First-principles data

Formula  Symmetry  Functional  Result
Ca3Ni2Ga3  Cmcm  r2SCAN meta-GGA  electrons per atom (filled shells, Ni 3d) 9.0; band centre from the Fermi level (filled shells, Ni 3d) -1.75 eV; electrons per atom (filled shells, Ga 4s) 1.5; band centre from the Fermi level (filled shells, Ga 4s) -6.18 eV; electrons per atom (filled shells, Ga 4p) 2.8; band centre from the Fermi level (filled shells, Ga 4p) -2.08 eV
Pt2Rh3Nb3  Pmmm, No. 47  r2SCAN meta-GGA  states at the Fermi level 0.57 per eV per atom
SnEuSbO6  P312, No. 149  r2SCAN shifted to the HSE06 gap  refractive index at long wavelengths 1.87; electronic permittivity 3.49; refractive index at 589 nm 1.91; birefringence at long wavelengths 0.029; birefringence at 589 nm 0.031; Abbe number 21
PtNi3La2As4  P-4m2, No. 115  r2SCAN meta-GGA  mean interband ε2 from 800 to 2500 nm 32
PtPdLaSi2  P4/nmm, No. 129  r2SCAN meta-GGA  electrons per atom (filled shells, Pt 5d) 8.9; band centre from the Fermi level (filled shells, Pt 5d) -4.47 eV; electrons per atom (filled shells, Si 3p) 2.8; band centre from the Fermi level (filled shells, Si 3p) -3.58 eV
CdGa4Bi4S  R3m  r2SCAN+rVV10  states at the Fermi level 0.018 per eV per atom
La5SiTe4  I4/m  r2SCAN+rVV10  elastic constant (C16) 22.1 GPa
CsH3PO3F  P21/c, No. 14  HSE06 hybrid DFT  calculated least direct gap 8.55 eV; calculated band gap with spin-orbit coupling 8.49 eV
AcPbKO3  P21/m, No. 11  r2SCAN+rVV10  mean electron mass 0.44 electron masses
cesium metaborate (CsBO2)  R-3c, No. 167  HSE06 hybrid DFT  calculated least direct gap 5.51 eV; calculated band gap with spin-orbit coupling 5.50 eV
Rh2GaBa5O11  Pnma, No. 62  r2SCAN meta-GGA  mean Bader charge (Ba) 1.59 e; mean Bader charge (Ga) 1.85 e; mean Bader charge (Rh) 1.65 e; mean Bader charge (O) -1.19 e
AlFeMnTa  F-43m, No. 216  r2SCAN meta-GGA  mean Bader basin volume (Ta) 16.4 Å³; mean Bader basin volume (Mn) 14.7 Å³; mean Bader basin volume (Fe) 15.5 Å³; mean Bader basin volume (Al) 10.7 Å³